We ran harmonic transition-state theory on optB88-vdW//rev-vdW-DF2 on the step HCOOH* → HCOO* + H* on DMBD-precovered Ru(10-15) (1.2 DMBD/nm²) (1.69 nm² cell, dmbd: 2,3-dimethylbutadiene) (remark: the same calculation in rev-vdW-DF2 missed its lab check on clean surfaces' barriers; an adsorbed state may be short-lived) and found that its log10 k_fwd (s⁻¹) at 200 °C is 10.8, its log10 k_fwd (s⁻¹) at 300 °C is 11.4 and its log10 k_fwd (s⁻¹) at 400 °C is 11.8.
We ran harmonic transition-state theory on rev-vdW-DF2 on the surface reaction CH3N(CH2)CH3_ads → CH3N(CH)CH3_ads + H_ads on RuAl(110), Al/Ru termination (remark: this method missed its lab check on barriers) and found that its log10 k_fwd (s⁻¹) at 200 °C is 11.7, its log10 k_fwd (s⁻¹) at 300 °C is 11.9, its log10 k_fwd (s⁻¹) at 400 °C is 12.1 and its lg(k_rev/s⁻¹) at 300 °C, site-normalised, unit coverages is 7.6.
When the reaction Ir(C2H4)2(acac)* → Ir(CH3C(O)CC(CH3)O)(C2H4)2* + H* on Ir(111) precovered with 15.5 Zn per nm² (1.61 nm² cell, acac: acetylacetonate) is calculated with harmonic transition-state theory on RPBE//rev-vdW-DF2 (remark: the barrier may be far too high, as the path may not begin at the reactant's lowest pose; may be too fast, as any rise to the separated fragments isn't counted; the reactant is unbound in this method, so this means little), the log10 k_fwd (s⁻¹) at 200 °C is -13.6, the log10 k_fwd (s⁻¹) at 300 °C is -9.1 and the log10 k_fwd (s⁻¹) at 400 °C is -5.9.
We ran harmonic transition-state theory on optB88-vdW//rev-vdW-DF2 on the reaction Rh(MeCp)(chd)* → Rh(cyclo[CH2CHCHCHCHCH])(MeCp)* + H* on Rh(211) precovered with 1.7 (MeCp) per nm² (1.78 nm² cell, chd: 1,3-cyclohexadiene) (remark: the same calculation in rev-vdW-DF2 missed its lab check on clean surfaces' barriers; an adsorbed state may be short-lived; the layer has a lower arrangement that the search missed; the barrier may be too high, as the path starts above the reactants' lowest state; the saddle has no imaginary mode on a rigid slab; DFT didn't follow the whole path; may be too fast, as any rise to the separated fragments isn't counted) and found that its log10 k_fwd (s⁻¹) at 200 °C is -0.7, its log10 k_fwd (s⁻¹) at 300 °C is 1.5 and its log10 k_fwd (s⁻¹) at 400 °C is 3.0.
When the dissociation of adsorbed HCHO into adsorbed HCO and H on (CH3)3CN-precovered Mo(110) (2.9 (CH3)3CN per nm²) (1.75 nm² cell) is calculated with harmonic transition-state theory on r2SCAN+rVV10//rev-vdW-DF2 (remark: the same calculation in rev-vdW-DF2 missed its lab check on clean surfaces' barriers), the log10 k_fwd (s⁻¹) at 200 °C is 10.4, the log10 k_fwd (s⁻¹) at 300 °C is 10.9, the log10 k_fwd (s⁻¹) at 400 °C is 11.3 and the lg(k_rev/s⁻¹) at 300 °C, site-normalised, unit coverages is 6.2.
When the reaction Al(C2H5)3* → Al(C2H5)2* + C2H5* on Al/Ni-terminated NiAl(110) precovered with 2.4 acac per nm² (1.64 nm² cell, acac: acetylacetonate) is calculated with harmonic transition-state theory on optB88-vdW//rev-vdW-DF2 (remark: the same calculation in rev-vdW-DF2 missed its lab check on clean surfaces' barriers; may be too fast, as any rise to the separated fragments isn't counted), the log10 k_fwd (s⁻¹) at 200 °C is 3.3, the log10 k_fwd (s⁻¹) at 300 °C is 4.8, the log10 k_fwd (s⁻¹) at 400 °C is 5.8 and the log10 of the probability of reaction per impinging gas molecule at 300 °C, provided the layer does not block it is -8.3.